First-principles data

According to r2SCAN+rVV10, the layered hexagonal polymorph of Al0.75Sc0.25N (kept unbuckled) containing 4.17% magnesium in its cation sublattice and 4.17% oxygen in its anion sublattice (zero pressure, one Al34Sc12Mg2N46O2 SQS) (remark: not checked against measurements) has an energy relative to the wurtzite phase of 108.7 meV per formula unit.
At the r²SCAN level, wurtzite-structure AlN with 41.7% of its cation sites occupied by Sc ((0001) film with εxx = εyy = 0% in the film plane, one Al28Sc20N48 SQS supercell, all dipoles reversed together via the layered hexagonal structure) (remark: not checked against measurements) shows a polarization switching barrier of 187.9 meV per formula unit and a ΔE(reversed − initial), same dopant site occupancy of -2.5 meV per formula unit.
According to optB88-vdW//rev-vdW-DF2, an adlayer of SiH3 on Sc/Si-terminated ScSi(010) (axes c < a < b) (1.16 nm² cell) (remark: not checked against measurements) has an average formation energy per adsorbate at a coverage of 0.9 nm⁻², relative to gas-phase SiH4 and H2 of -1.01 eV, an average formation energy per adsorbate at a coverage of 1.7 nm⁻², relative to gas-phase SiH4 and H2 of -0.90 eV, an average formation energy per adsorbate at a coverage of 2.6 nm⁻², relative to gas-phase SiH4 and H2 of -0.88 eV, an average formation energy per adsorbate at a coverage of 3.4 nm⁻², relative to gas-phase SiH4 and H2 of -0.89 eV, an average formation energy per adsorbate at a coverage of 4.3 nm⁻², relative to gas-phase SiH4 and H2 of -0.86 eV and an average formation energy per adsorbate at a coverage of 5.2 nm⁻², relative to gas-phase SiH4 and H2 of -0.80 eV.
According to r2SCAN on HSE06 geometries, H in an interstitial position (H_i) in rutile titania (P42/mnm) (charge 0, spin 1/2, about C1 symmetry, nucleus: Ti with 6 O at 1.88 to 2.02 Å, 2.83 Å from the atom with the most spin) has a N↑ − N↓ in the atom's Voronoi cell of 0.163 electrons.
At the PBE0-D3(BJ)//ωB97X-D3(BJ) level, the gas-phase ion-pair formation e⁻ + SiMe3Cl → SiMe2Cl⁺ + CH3⁻ + e⁻ (remark: not checked against measurements) shows an Eth (thermochemical, 0 K) of 10.64 eV.
According to r2SCAN on r2SCAN+rVV10 geometries, a free-standing (001) film of 6 cation layers cut from polar orthorhombic (Pca21) ZrO2 (polar axis c, with 2 × (O replaced by 2 F) on each face per 27 Å² cell, faces named by its polarization as cut) (remark: not checked against measurements) has a total energy of the corresponding bulk phase relative to the bulk m-phase (P21/c) of 50.0 meV per cation.
According to PBE0-D3(BJ)//ωB97X-D3(BJ), the gas-phase dissociative electron attachment e⁻ + SiF3(NEt2) → SiF3⁻ + NEt2 (remark: not checked against measurements) has an Eth (thermochemical, 0 K) of 2.00 eV.
According to HSE06 ΔSCF on r2SCAN+rVV10 geometries, a C atom (bonded to 3 H and N; one of 2 alike) of intact adsorbed SiMe3(NMe2) on pristine p(2×2)-reconstructed Si(100) with buckled dimers (surface concentration Γ = 0.85 nm⁻²) (remark: not checked against measurements) has a binding-energy offset of the C 1s XPS peak from that of C bonded to 3 H and one N in gas-phase N-(trimethylsilyl)dimethylamine of -0.05 eV.
According to rev-vdW-DF2//r2SCAN+rVV10, the etch reaction 1/2 Ga2O3(s) + 3 HCl(g) + 2 PMe3(g) → GaCl3(PMe3)2(g) + 1.5 H2O(g) of Ga2O3 bulk (C2/m) (remark: only r2SCAN+rVV10 has a lab check's verdict) has a ΔE_rxn per atom removed (overall reaction) of -2.35 eV.
At the HSE06-D3(BJ)//r2SCAN+rVV10 level, the reaction O-H* + Hf(MeCp)2Me2 → O-Hf(MeCp)2Me* + CH4 (Hf(MeCp)2Me2 = dimethylbis(methylcyclopentadienyl)hafnium) at a full inhibitor layer of (dimethylamino)trimethylsilane (bound by SiMe3(NMe2) + H* → SiC3H9* + C2H7N; 2.5 per nm²) on a-HfO2 slab with 6.7 surface OH per nm² (1.19 nm² supercell) (remark: not checked against measurements; a surface atom is drawn up, over an unknown barrier; an unconfirmed saddle; one patch of a glass that a learned potential made) shows a saddle-point energy relative to the isolated reactants of 1.59 eV, an activation barrier relative to the adsorbed state of 2.49 eV and a ΔETS = ETS(with inhibitor) − ETS(without inhibitor), best site on each surface of 2.22 eV.
According to r²SCAN, a regular Si-N bond near the interface of Si3N4 on the polar faces of GaN (1.1 Å into the amorphous Si3N4 from interface 2, the N face, (000-1), of GaN against Si3N4, total charge 0, reaction: Si-N + HF → Si-F + H-N) (remark: one path at one site in one model; the bonds that change differ from those named; may include a change elsewhere in the stack; not checked against measurements) has a forward activation energy of 2.92 eV, an Ea,rev of 3.24 eV and a ΔE = E_final − E_initial of -0.32 eV.
According to ωB97M-V//ωB97X-D3(BJ), gaseous ZrEt⁺ (triplet, rearranged, cation of: ethylzirconium) (remark: the singlet is spin-contaminated, so the true gap is probably about twice this) has an electronic energy of the singlet state with respect to the triplet state of 0.22 eV.
At the ωB97M-V//ωB97X-D3(BJ) level, the gas-phase dissociation WO2(NMe2)⁺ → WO2⁺ + NMe2 (remark: not checked against measurements) shows a D(0 K) of 4.89 eV.
According to GGA-PBEsol, Mg and Si co-doped wurtzite AlN (16.7% and 16.7% of cation sites, respectively) ((0001) epitaxial film, 0% biaxial strain, alloy modeled by one Al32Mg8Si8N48 SQS) (remark: the same calculation in r2SCAN+rVV10 missed its lab check) has a thickness coupling coefficient kt² of 7.4 %.
According to r²SCAN, an ordered alloy with P substituting for 1 of 4 As atoms in gallium(III) arsenide (GaAs) (F-43m) (Ga4As3P (P-43m), uncharged cell, stretched in the [111] direction with all other strains free to relax) has a stored elastic energy at 1% elongation of 1.0 meV/atom, a stored elastic energy at 2.5% elongation of 6.3 meV/atom, a stored elastic energy at 5% elongation of 24.3 meV/atom, a stored elastic energy at 7.5% elongation of 52.3 meV/atom, a stored elastic energy at 10% elongation of 88.7 meV/atom and a stored elastic energy at 12.5% elongation of 131.0 meV/atom.
At the r2SCAN+rVV10 level, wurtzite-structure Al0.67Sc0.33N with 8.33% of its cation sites occupied by La ((0001) epitaxial film, +2% biaxial strain, alloy modeled by one Al28Sc16La4N48 SQS) shows a mean basal-plane Born effective charge of Al (⊥ c) of 2.68 e, a mean transverse (Born) effective charge Z*T of Al for displacement and polarization along c of 2.78 e, a mean basal-plane Born effective charge of Sc (⊥ c) of 3.02 e, a mean transverse (Born) effective charge Z*T of Sc for displacement and polarization along c of 3.39 e, a mean basal-plane Born effective charge of La (⊥ c) of 3.80 e and a mean transverse (Born) effective charge Z*T of La for displacement and polarization along c of 3.76 e.
According to DD-r2SCAN, Li on the Mg site next to an O-site vacancy (LiMg–VO) in magnesia (MgO) (global-minimum configuration found for each charge state) (remark: not checked against measurements) has a (0/-) defect level above the top of the valence band of 5.74 eV, a pressure coefficient of the (0/-1) transition level relative to the valence band maximum of 9 meV/GPa and a pressure derivative of the (0/-1) level depth below the conduction-band minimum of 55 meV/GPa.
According to RPBE//r2SCAN+rVV10, the etch step (*O)2SiF2 + H(g) → (*O)SiHF2 + *O• (H• breaking the Si-O back bond, from the Si side; once the site has reacted with 1 HF) on α-cristobalite SiO2(101) at a surface fluorine density of 4.9 nm⁻² (1.63 nm² surface cell) (remark: not checked against measurements) has an E_ads of the reactant prior to reaction (more negative = stronger binding) of 0.07 eV and a ΔE (separated reactants → product, best site) of 1.37 eV.
According to r²SCAN, amorphous InGaZnO4 containing an O_i defect (site relaxing to an O–O peroxide dimer in the 0 charge state, with neighbors Ga at 1.88 Å and Zn at 2.07 Å on one end, two Zn at 2.00 and 2.22 Å on the other) (remark: a learned potential made the glass; not checked against measurements, and a related check on crystals missed; one site in one model; includes a lasting rearrangement of the glass) has a (0/2-) defect level above the top of the valence band of 0.58 eV.
According to B2GP-PLYP-D3(BJ)//ωB97X-D3(BJ), the gas-phase dissociative ionization e⁻ + Sn(hmds)2 → Sn(hmds)⁺ + hmds + 2 e⁻ (hmds: bis(trimethylsilyl)amido) (remark: not checked against measurements) has an Eth (thermochemical, 0 K) of 9.19 eV.
At the HSE06 ΔSCF on r2SCAN+rVV10 geometries level, a C atom (in C2H5Zn; bonded to 2 H, C and Zn) of reacted ZnEt2 (split into C2H5Zn (on O) and C2H5 (on Al)) on amorphous Al2O3 surface with OH at an areal density of 7.2 nm⁻² (surface concentration Γ = 0.45 nm⁻²) (remark: its lab check passed, but had no case like this; one small patch, and a learned potential made the glass; the surface is metastable, as it has a lower form; other products may be lower) shows a BE(C 1s) relative to E_vac of the surface prior to adsorption (single-line experimental calibration) of 288.49 eV.
According to DD-PBE0 on HSE06 geometries, B on the C site next to B on the C site (BC–BC) in 4H-carborundum (4H polytype, charge +1, spin 1/2, on the quasi-cubic site of C and the quasi-cubic site of C, about C1 symmetry, nucleus: Si with 3 C at 1.88 to 1.89 Å and 1 B at 1.95 Å, 3.46 Å from the atom with the most spin) (remark: probably depends on the cell's size) has a N↑ − N↓ in the atom's Voronoi cell of 0.013 electrons.
According to HSE, phosphorus-substituted Al0.67Sc0.33N in the wurtzite structure at an anion-site concentration of 2.08% (stress-free, Al32Sc16PN47 SQS supercell, one configuration, monodomain) (remark: not checked against measurements) has a piezoelectric coefficient e33 of 2.46 C/m², a piezoelectric coefficient e31 of -0.69 C/m², a piezoelectric coefficient e15 of -0.23 C/m² and a clamped-film piezoelectric coefficient e31,f of -2.18 C/m².
According to HISS, Cl on O's site in amorphous In-Ga-Zn oxide (In:Ga:Zn = 2:3:1) (remark: a learned potential made the glass; not checked against measurements; the sites that gave a value needn't be typical) has an RMS deviation of the O vacancy filling reaction energy from its site average (source ½Cl2, q = 0 unfilled and +1 filled, electron chemical potential at the CBM) of 0.60 eV and an RMS deviation of the O vacancy filling reaction energy from its site average (source ½Cl2, q = +2 unfilled and +1 filled, electron chemical potential at the CBM) of 0.74 eV.